Calculated properties

Cu (copper) [Fm-3m], (111) cleavage through a layer of substitutional Pb on Cu sites, 4.52 Pb atoms/nm² (1 per 4 primitive in-plane cells), charge-neutral supercell, cleavage plane between atomic layers 2.06 Å apart, Pb in the crystal prior to cleavage
functional: r²SCAN
remark: estimated from the stress that remains
dilation normal to the plane of the sheet: 0.35 Å